Compound; Space group; Case; Theory; Result
monoclinic BaAg₂SiS₂Te₂; C2, No. 5; +0.8% equibiaxial strain in (001); DFT-HSE06; "longest Si bond length in the first coordination shell 2.115 Å; perpendicular strain ε_⊥ along the (001) normal -0.460 %"
orthorhombic Na₂ZnSiS₂Se₂; Fmm2, No. 42; -1.2% equibiaxial strain in (010); DFT-r2SCAN; "longest Si bond length in the first coordination shell 2.272 Å; perpendicular strain ε_⊥ along the (010) normal 0.668 %"
C49 ZrSi₂; -; -1.5% uniaxial deformation along [100]; DFT-r2SCAN; "longest Si bond length in the first coordination shell 2.968 Å; avg. transverse strain ε_T 0.411 %"
orthorhombic ordered Sn₀.₂₅Si₀.₂₅Ge₀.₅; Pmm2, No. 25; -1.6% uniaxial deformation along [100]; DFT-r2SCAN; "longest Si bond length in the first coordination shell 2.575 Å; avg. transverse strain ε_T 0.353 %"
orthorhombic tridymite (SiO₂); C222₁, No. 20; -; DFT-HSE06; longest Si bond length in the first coordination shell 1.610 Å
GeSiCSn; Cc; at 5 GPa; DFT-HSE06; "longest Si bond length in the first coordination shell 1.898 Å; change in cell volume -3.992 %"
orthorhombic ordered Ge₀.₂₅Si₀.₇₅; Pmma, No. 51; -; DFT-r2SCAN; longest Si bond length in the first coordination shell 2.390 Å
CaLaNi2Si4; Amm2; at 4 GPa; DFT-r2SCAN; "longest Si bond length in the first coordination shell 2.396 Å; change in cell volume -3.442 %"
orthorhombic Cu₂ZnSiS₂Se₂; Fmm2, No. 42; under 6 GPa pressure; DFT-HSE06; "longest Si bond length in the first coordination shell 2.247 Å; change in cell volume -6.752 %"
SiTe; Cmc21; -2% biaxial strain in the (010) plane; r2SCAN+D3(BJ); "longest Si bond length in the first coordination shell 2.518 Å; perpendicular strain ε_⊥ along the (010) normal 1.789 %"
monoclinic CoAlSi; P2₁/m, No. 11; under 3 GPa pressure; DFT-r2SCAN; "longest Si bond length in the first coordination shell 2.800 Å; change in cell volume -1.898 %"
Si2N2O; Cmc21; -1.5% biaxial strain in the (010) plane; DFT-r2SCAN; "longest Si bond length in the first coordination shell 1.723 Å; perpendicular strain ε_⊥ along the (010) normal 0.638 %"
orthorhombic ordered Ge₀.₂₅Sn₀.₆₂₅Si₀.₁₂₅; Cmm2, No. 35; -1.5% equibiaxial strain in (001); DFT-r2SCAN; "longest Si bond length in the first coordination shell 2.624 Å; perpendicular strain ε_⊥ along the (001) normal 1.427 %"
monoclinic Au₄SnSiBi₄; Pm, No. 6; +0.75% equibiaxial strain in (001); DFT-PBEsol; "longest Si bond length in the first coordination shell 2.504 Å; perpendicular strain ε_⊥ along the (001) normal -1.070 %"
orthorhombic Bi₂SiO₅; Cmc2₁, No. 36; -; DFT-r2SCAN; longest Si bond length in the first coordination shell 1.666 Å
triclinic Mg₄Si₃GeN₈; P1, No. 1; -1.2% uniaxial deformation along [010]; DFT-r2SCAN; "longest Si bond length in the first coordination shell 1.760 Å; avg. transverse strain ε_T 0.317 %"
orthorhombic Si₇C; Pmm2, No. 25; +2.4% uniaxial deformation along [010]; DFT-r2SCAN; "longest Si bond length in the first coordination shell 2.437 Å; avg. transverse strain ε_T -0.627 %"
Sn3Si2; Imm2; +1% uniaxial strain along [010]; DFT-r2SCAN; "longest Si bond length in the first coordination shell 2.636 Å; avg. transverse strain ε_T -0.227 %"
monoclinic Si; C2/m, No. 12; +1% uniaxial deformation along [100]; DFT-r2SCAN; "longest Si bond length in the first coordination shell 2.423 Å; avg. transverse strain ε_T -0.205 %"
orthorhombic ordered Si₀.₅Sn₀.₅; Imm2, No. 44; under 1 GPa pressure; DFT-r2SCAN; "longest Si bond length in the first coordination shell 2.618 Å; change in cell volume -1.647 %"
orthorhombic SiTe₂; Ibam, No. 72; -1.5% equibiaxial strain in (001); r2SCAN+D3(BJ); "longest Si bond length in the first coordination shell 2.521 Å; perpendicular strain ε_⊥ along the (001) normal 0.094 %"
wurtz-stannite Ag₂CdSiS₄; -; -; DFT-r2SCAN; longest Si bond length in the first coordination shell 2.145 Å
C54 TiSi₂; Fddd, No. 70; -1.2% uniaxial deformation along [100]; DFT-r2SCAN; "longest Si bond length in the first coordination shell 2.782 Å; avg. transverse strain ε_T 0.155 %"
orthorhombic ordered Si₀.₅Ge₀.₅; Imm2, No. 44; under 2 GPa pressure; DFT-r2SCAN; "longest Si bond length in the first coordination shell 2.406 Å; change in cell volume -2.428 %"